DFT results

1. 4H-SiC (P63mc) with Tl on 2.78% of the Si sites (1.3×10²¹ cm⁻³), periodic array of neutral dopants, site beside 4 C (hexagonal), at the undoped r2SCAN lattice, site symmetry 3m: r2SCAN (remark: not checked against measurements; another form is close in energy, and other methods may prefer it) mean nearest-neighbor distance of Tl 2.162 Å, shortest nearest-neighbor distance of Tl 2.144 Å, longest nearest-neighbor distance of Tl 2.168 Å, displacement of Tl from the lattice site 0.03 Å, magnetic moment per dopant 0.78 μB, mean nearest-neighbor distance of the replaced atom in the undoped host 1.888 Å